When a Be atom occupying a Ga lattice site next to antisite Ga on the As sublattice in zinc blende GaAs [F4̄3m, No. 216] (charge -1, atom: As with 1 Be at 2.21 Å and 3 Ga at 2.46 to 2.47 Å, 2.2 Å from the defect) is calculated with PBEsol ΔSCF on r2SCAN geometries (remark: such values missed their lab check; one k-point can split like atoms by about 0.3 eV), the As 3d core-electron binding energy shift (ΔCEBE) relative to the pristine lattice is -0.28 eV.